Simulation summary

Task: estimate the PBEsol result for NaLiLaBiSe4 (Pm) (2 + 2 superlattice).
Answer: formation energy from the elements -1.21 eV atom⁻¹

Task: estimate the r2SCAN result for monoclinic BiK₂SbS₂Te₂ (P2₁/m) (2 + 2 superlattice) (remark: doubtful: it includes the strain energy of another functional's geometry).
Answer: formation energy from the elements -0.75 eV atom⁻¹

Q: What does r2SCAN give for monoclinic ordered TiTa₀.₅Nb₀.₅ (P2₁/m) (2 + 2 superlattice)?
A: The formation energy from the elements is 0.06 eV atom⁻¹.

Q: What does r2SCAN give for hexagonal ordered Zr₀.₅Ti₀.₅Te (P6̄m2) (2 + 2 superlattice)?
A: The formation energy from the elements is -0.88 eV atom⁻¹.

Task: estimate the r2SCAN+SOC result for monoclinic NbAsP (Cm).
Answer: formation energy from the elements -0.68 eV atom⁻¹

Task: estimate the PET-OMat-S (machine-learned potential) result for orthorhombic NiFeTa₃ (Cmmm) (1 + 1 superlattice).
Answer: formation energy from the elements -0.07 eV atom⁻¹

Q: What does rev-vdW-DF2 give for rhombohedral MoNbSe₄ (R3m) (1 + 1 superlattice)?
A: The formation energy from the elements is -0.77 eV atom⁻¹.

Q: What does r2SCAN give for monoclinic ordered YSn₀.₅Ge₀.₅ (C2/m) (4 + 4 superlattice)?
A: The formation energy from the elements is -0.92 eV atom⁻¹.

Q: What does rev-vdW-DF2 give for tetragonal AuWZr₂ (P4/mmm)?
A: The formation energy from the elements is -0.28 eV atom⁻¹.

Task: estimate the LDA result for orthorhombic ordered Ba₀.₅Ca₀.₅Mg₂Sb₂ (Cmmm) (1 + 1 superlattice) (remark: doubtful: it includes the strain energy of another functional's geometry).
Answer: formation energy from the elements -0.68 eV atom⁻¹

Q: What does r2SCAN give for orthorhombic Ga₂Co₂Sr (Fddd)?
A: The formation energy from the elements is -0.14 eV atom⁻¹.

Task: estimate the r2SCAN result for tetragonal NiIr₃La₂As₂P₂ (P4̄m2) (1 + 1 superlattice).
Answer: formation energy from the elements -0.97 eV atom⁻¹

Q: What does rev-vdW-DF2 give for tetragonal Au₂WTaZr₄ (P4/mmm) (1 + 1 superlattice)?
A: The formation energy from the elements is -0.27 eV atom⁻¹.

Q: What does LDA give for Ge2HfZrO6 (Pm) (1 + 1 superlattice) (remark: doubtful: it includes the strain energy of another functional's geometry)?
A: The formation energy from the elements is -2.76 eV atom⁻¹.

Measurements on Ta2C (P-3m1) find a formation enthalpy of -47.2 kcal/mol (298 K).
Task: estimate the MACE-MPA-0 (machine-learned potential) result for alpha-tantalum hemicarbide (P3̄m1).
Answer: formation energy from the elements -0.64 eV atom⁻¹

Q: What does PBEsol give for Ru2CuAl2 (I4mm)?
A: The formation energy from the elements is -0.34 eV atom⁻¹.

Task: estimate the MACE-MPA-0 (machine-learned potential) result for CaYSe2 (P4/mmm).
Answer: formation energy from the elements -1.89 eV atom⁻¹

Q: What does PBEsol give for orthorhombic SnPb₃Se₂S₂ (Pmm2) (2 + 2 superlattice)?
A: The formation energy from the elements is -0.51 eV atom⁻¹.

Q: What does revTPSS give for tetragonal InCuBr₄ (I4̄) (remark: doubtful: it includes the strain energy of another functional's geometry)?
A: The formation energy from the elements is -0.66 eV atom⁻¹.

Task: estimate the HSE06 result for cubic aluminum monotelluride (AlTe) (Fm3̄m) (remark: doubtful: it includes the strain energy of another functional's geometry).
Answer: formation energy from the elements -0.26 eV atom⁻¹

Q: What does SevenNet-0 (machine-learned potential) give for monoclinic NiTiGeSi (Pm)?
A: The formation energy from the elements is -0.48 eV atom⁻¹.

Q: What does HSE06 give for tetragonal ordered GaP₀.₅As₀.₂₅Sb₀.₂₅ (I4̄)?
A: The formation energy from the elements is -0.41 eV atom⁻¹.

Q: What does r2SCAN give for hexagonal CuLuSi (P6₃/mmc)?
A: The formation energy from the elements is -0.69 eV atom⁻¹.

Task: estimate the RPA@r2SCAN result for tetragonal AlFe₃Si₂ (P4/mmm).
Answer: formation energy from the elements -0.32 eV atom⁻¹

Task: estimate the PBEsol result for hexagonal AgYO₂ (P6₃/mmc).
Answer: formation energy from the elements -2.32 eV atom⁻¹

Q: What does r2SCAN give for hexagonal Ru₃Nb (P6₃/mmc)?
A: The formation energy from the elements is -0.14 eV atom⁻¹.

Q: What does PBEsol give for tetragonal GaFe₂Ti (P4/mmm)?
A: The formation energy from the elements is -0.37 eV atom⁻¹.

Task: estimate the r2SCAN-L result for tetragonal ordered Zr₀.₅Ti₀.₅Nb₂Cd (P4̄m2) (1 + 1 superlattice) (remark: doubtful: it includes the strain energy of another functional's geometry).
Answer: formation energy from the elements 0.13 eV atom⁻¹

Q: What does rMS-RPBEl give for tetragonal Pd₂CaGeSi (I4mm) (remark: doubtful: it includes the strain energy of another functional's geometry)?
A: The formation energy from the elements is -0.76 eV atom⁻¹.

Task: estimate the SevenNet-l3i5 (machine-learned potential) result for tetragonal Al₂RuFe (P4/mmm).
Answer: formation energy from the elements -0.51 eV atom⁻¹

Q: What does PBEsol give for Nb6GeSb (Pm-3) (1 + 1 superlattice)?
A: The formation energy from the elements is -0.33 eV atom⁻¹.

Q: What does N12 give for monoclinic TaAsP (Cm)?
A: The formation energy from the elements is -0.69 eV atom⁻¹.